Computed values

When cyclo-C(O)CH2CHCHCHCHCH2CH_ads at the Cu(111) surface is calculated with rev-vdW-DF2, the smallest bond length between O of the adsorbate and Cu of the surface is 2.09 Å, the smallest bond length between C of the adsorbate and Cu of the surface is 2.19 Å, the intra-adsorbate O–C bond length is 1.31 Å and the longest C-C bond length in the adsorbate is 1.51 Å.